When Ga3Al2P5 (space group Cm) is calculated with PET-OMat-S (machine-learned potential), the formation energy per atom is -0.5 eV atom⁻¹.
When MnRuO3 (manganese ruthenium oxide) (space group R3c) is calculated with DFT (PBE), the formation energy per atom is -1.2 eV atom⁻¹.
When ilmenite-type LiAsO3 (space group R-3) is calculated with SevenNet-l3i5 (machine-learned potential), the formation energy per atom is -1.6 eV atom⁻¹.
When NaBi (space group P4/mmm) is calculated with DFT (PBEsol) (remark: doubtful: it includes the strain energy of another functional's geometry), the formation energy per atom is -0.3 eV atom⁻¹. When NaBi (P4/mmm) is measured, the formation enthalpy is -0.338 eV/atom (298 K).
When In2Ga2AlAs5 (space group Cm) is calculated with DFT (PBE), the formation energy per atom is -0.3 eV atom⁻¹.
When TaMoN2 (tantalum molybdenum nitride) (space group P3m1) is calculated with RPBE (remark: doubtful: it includes the strain energy of another functional's geometry), the formation energy per atom is -0.5 eV atom⁻¹.
We ran MACE-MPA-0 (machine-learned potential) on Cd6SSe3Te2 (space group P3m1) and found that its formation energy per atom is -0.6 eV atom⁻¹.
We ran r2SCAN meta-GGA on Mg2Cd2ZnHgTe6 (space group C2) and found that its formation energy per atom is -0.7 eV atom⁻¹.